First-principles data

Task: estimate the CCSD(T)//ωB97X-D3(BJ) result for the gas-phase dissociation Mo(NtBu)H2 → Mo(NtBu)H + H (remark: not checked against measurements; some of this molecule's thresholds have a large triples correction).
Answer: dissociation energy at 0 K 2.81 eV

Task: estimate the B2GP-PLYP-D3(BJ)//ωB97X-D3(BJ) result for the gas-phase bond fission of TaO₂F yielding TaOF + O (remark: not checked against measurements).
Answer: dissociation energy at 0 K 6.94 eV

Task: estimate the PBE0-D3(BJ)//ωB97X-D3(BJ) result for the gas-phase dissociation CH2Ph → C7H6 (SMILES [CH]c1ccccc1) + H (parent molecule: benzyl radical) (remark: not checked against measurements; a ground state's spin is unsure).
Answer: dissociation energy at 0 K 4.59 eV

Q: What does B2GP-PLYP-D3(BJ)//ωB97X-D3(BJ) give for the gas-phase dissociation HfCp2(OH) → HfCp2 + OH (remark: not checked against measurements; a ground state's spin is unsure)?
A: The dissociation energy at 0 K is 5.56 eV.